Calculated properties

[r²SCAN] CMo (P6̄m2, No. 187), calcium diffusing by the vacancy mechanism, substitutional on the Mo site, paired with V_Mo (remark: this method missed its lab check): extrinsic diffusion activation energy (fixed vacancy concentration) = 2.24 eV
[optB86b-vdW on r²SCAN geometries] Ta2AlC (P63/mmc), Na migration by the vacancy mechanism, on Al's site, paired with a vacancy of Al (remark: the same calculation in r2SCAN missed its lab check): extrinsic diffusion activation energy (fixed vacancy concentration) = 0.95 eV
[optB86b-vdW on r²SCAN geometries] HfN (Fm-3m), Fe migration by the vacancy mechanism, on N's site, paired with a vacancy of N (remark: the same calculation in r2SCAN missed its lab check): extrinsic diffusion activation energy (fixed vacancy concentration) = 2.66 eV
[RPBE on r²SCAN geometries] NNb (P6̄m2, No. 187), cadmium diffusing by the vacancy mechanism, substitutional on the N site, paired with V_N (remark: the same calculation in r2SCAN missed its lab check; an upper bound; a structure wasn't relaxed in its final electronic state): extrinsic diffusion activation energy (fixed vacancy concentration) = 1.98 eV
[r²SCAN] NNb₂ (P3̄1m, No. 162), germanium diffusing by the vacancy mechanism, substitutional on the Nb site, paired with V_Nb (remark: this method missed its lab check): extrinsic diffusion activation energy (fixed vacancy concentration) = 2.45 eV
[PBEsol on r²SCAN geometries] Mo₃Si (Pm3̄n, No. 223), rhodium diffusing by the vacancy mechanism, substitutional on the Mo site, paired with V_Mo (remark: the same calculation in r2SCAN missed its lab check; an upper bound): extrinsic diffusion activation energy (fixed vacancy concentration) = 2.18 eV
[PBEsol on r²SCAN geometries] AlOs (Pm3̄m, No. 221), antimony diffusing by the vacancy mechanism, substitutional on the Al site, paired with V_Al (remark: the same calculation in r2SCAN missed its lab check; an upper bound): extrinsic diffusion activation energy (fixed vacancy concentration) = 3.58 eV
[RPBE on r²SCAN geometries] NiSi₂ (Fm3̄m, No. 225), cobalt diffusing by the vacancy mechanism, substitutional on the Ni site, paired with V_Ni (remark: the same calculation in r2SCAN missed its lab check; an upper bound): extrinsic diffusion activation energy (fixed vacancy concentration) = 3.45 eV
[r²SCAN] B₂Ti (P6/mmm, No. 191), lithium diffusing by the vacancy mechanism, substitutional on the Ti site, paired with V_Ti (remark: this method missed its lab check; may not be converged with the cell's size): extrinsic diffusion activation energy (fixed vacancy concentration) = 5.43 eV
[PBEsol on r²SCAN geometries] Si₂Zr (Cmcm, No. 63), germanium diffusing by the vacancy mechanism, replacing Si, paired with a vacancy on the Si sublattice, axis lengths c < a < b (remark: the same calculation in r2SCAN missed its lab check): extrinsic diffusion activation energy (fixed vacancy concentration) = 1.08 eV
[optB86b-vdW on r²SCAN geometries] PtAl2 (Fm-3m), Ca migration by the vacancy mechanism, on Al's site, paired with a vacancy of Al (remark: the same calculation in r2SCAN missed its lab check): extrinsic diffusion activation energy (fixed vacancy concentration) = 0.33 eV
[optB86b-vdW on r²SCAN geometries] AlRu (Pm3̄m, No. 221), zirconium diffusing by the vacancy mechanism, Zr substituting for Ru together with an Ru vacancy as the initial state, whose lowest-energy solute-vacancy complex places Zr on an Al site (remark: the same calculation in r2SCAN missed its lab check; an upper bound): extrinsic diffusion activation energy (fixed vacancy concentration) = 2.09 eV